First-principles data

With r2SCAN, we obtain for an O atom (bonded to 2 Ga and 1 Zn; 3.21 Å from the defect) at an O vacancy holding two H (charge 0; as two H on metals; the missing O was bonded to 3 Ga; nearest metals Ga at 1.9 Å, Ga at 2.1 Å, Ga at 2.6 Å, Ga at 3.0 Å and Ga at 3.4 Å) in amorphous GaZnO_x (Ga/Zn = 5/1) (remark: such values missed their lab check; a learned potential made the glass) a ¹⁷O NMR quadrupolar coupling parameter C_Q of 5.31 MHz and a η<sub>Q</sub> of 0.47.
With PBE0-D3(BJ)//ωB97X-D3(BJ), we obtain for the gas-phase ligand exchange SiH3OCH3 + AlH3 → SiH4 + AlH2(CH3O) (remark: not checked against measurements; the saddle lies below the separated products) an enthalpy of the singlet transition state relative to the separated reactants at 298 K of -54.7 kJ mol⁻¹.
With r2SCAN, we obtain for an O atom (neighbours Ga at 1.92 Å (which has 4 O), Ga at 1.99 Å (5 O), In at 2.29 Å (5 O), In at 2.49 Å (5 O); 2.53 Å from the defect) at an O vacancy (charge +2; the missing O was bonded to 2 In and 2 Ga; nearest metals Ga at 2.1 Å, In at 2.3 Å, Ga at 2.4 Å, In at 2.7 Å and Ga at 3.3 Å) in amorphous 2:3:1 indium-gallium-zinc oxide (remark: not checked against measurements; a learned potential made the glass; without the cell's charged background, about 0.2 eV higher per unit of positive charge; with the core hole its sign may differ) an O 1s binding energy shift without final-state effects, relative to the O average in the defect-free film of 1.02 eV and a change in the atom's initial-state O 1s binding energy on introducing the defect of 0.72 eV.
Calculations on an O atom (neighbours Ga at 1.80 Å (which has 4 O), Ga at 1.84 Å (4 O), Zn at 2.03 Å (4 O)) in amorphous InGaZnO4 of low density (4.75 g/cm³) (defect-free, quenched sample 6, 1 eV broadening, energy scale calibrated to ZnO's measured peak) with r2SCAN with half a core hole (remark: such values missed their lab check; a learned potential made the glass) yield an O K-edge absorption threshold (taken at a cross-section of 0.25 Mb) of 532.43 eV, an intensity-weighted mean energy of the O K-edge absorption (528–548 eV) of 539.22 eV, an energy position of peak 1 of 2 in the O K-edge X-ray absorption near-edge structure of 536.8 eV and an energy of the 2nd of 2 maxima in the oxygen K-edge X-ray absorption spectrum of 538.6 eV.